First-principles data

formula & system & method & remark & result \\
\hline
rutile TiO2 with 1 Ge for Ti in 8 formula units & (110) film clamped to the lattice of MoO2, space group Cm, the ideal rutile cell's axes a ≤ b & PBEsol on r2SCAN+rVV10 geometries & this method missed its lab check; for one orientation of the dopants & electronic dielectric constant along a 6.05; high-frequency relative permittivity ε$_∞$ in the b direction 6.05; ε^∞_cc 7.69 \\
O$_2$-for-S substitution in a free-standing octahedral (1T) PtS$_2$ monolayer & - & rev-vdW-DF2 & a lower bound, as the guest's own compounds aren't counted; not checked against measurements & formation energy in charge state 0, Pt-rich conditions, with O in equilibrium with O$_2$ gas -1.48 eV; formation energy in charge state 0, S-rich conditions, with O in equilibrium with O$_2$ gas -0.99 eV \\
wurtzite AlN with Zn on 18.8% of the cation sites and compensating vacancies on 6.25% of the N sites & stress-free, one quasi-random Al39Zn9N45 cell, single domain & HSE06 & not checked against measurements & e$_{33}$ 1.37 C/m²; e$_{31}$ -0.49 C/m²; e$_{15}$ -0.29 C/m²; piezoelectric modulus e$_{31}$,f of a laterally clamped film -0.94 C/m² \\
gaseous PtCl(CO)⁺ & singlet, cation of: carbonylchloroplatinum & r2SCAN-D4//ωB97X-D3(BJ) & - & electronic energy difference (triplet minus singlet) 0.51 eV \\